{"formula": "ZrPdSi2", "sg": "Pmc21", "xc": "DFT (PBEsol)", "DOS near EF (about ±0.2 eV) [states/eV per atom]": 0.506}
{"formula": "orthorhombic intermetallic YZnIn", "sg": "Imma", "case": "[010] axis strained by +3%, remaining dimensions unchanged", "xc": "DFT (PBEsol)", "DOS near EF (about ±0.2 eV) [states/eV per atom]": 0.807}
{"formula": "hexagonal ReP₂ (rhenium phosphide)", "sg": "P6₃/mmc", "xc": "DFT (PBE)", "DOS near EF (about ±0.2 eV) [states/eV per atom]": 0.449}
{"formula": "cubic intermetallic CoPt", "sg": "Pm3̄m", "xc": "DFT (PBE)", "DOS near EF (about ±0.2 eV) [states/eV per atom]": 1.683, "average band velocity magnitude at EF [10⁵ m/s]": 2.429, "spin polarisation near the Fermi level [%]": -88.29, "highest spin magnetic moment among all atomic sites [Bohr magnetons]": 2.033, "experiment": "CoPt (CuAuI type, P4/mmm): ordered moment 1.6 μB (for Co, atomically ordered)"}